Computed values

Compound & Space group & Method & Result \\
\hline
Ga2 S2 Te1 & I4₁md & r2SCAN+rVV10 shifted to the HSE06 gap & onset of direct absorption at 1 per μm 3.18 eV; calculated onset above band gap 0.16 eV; onset of direct absorption at 10 per μm 3.42 eV; direct absorption at 589 nm 0.00 per μm; efficiency of an ideal solar cell 0.5 μm thick by direct absorption 2.8 % \\
Fe2 Ga1 Mn1 N1 & C2/m & r2SCAN & electrons per atom (filled shells, Mn 3d) 5.6; band centre from the Fermi level (filled shells, Mn 3d) -2.95 eV; electrons per atom (filled shells, Fe 3d) 6.6; band centre from the Fermi level (filled shells, Fe 3d) -3.03 eV; electrons per atom (filled shells, Ga 4s) 1.3; band centre from the Fermi level (filled shells, Ga 4s) -7.66 eV \\
RhIr2Pt6 & Fmmm & r2SCAN & formation energy 0.04 eV/atom \\
CaLa3Al8 & P3m1 & r2SCAN & volume 22.2 Å³/atom \\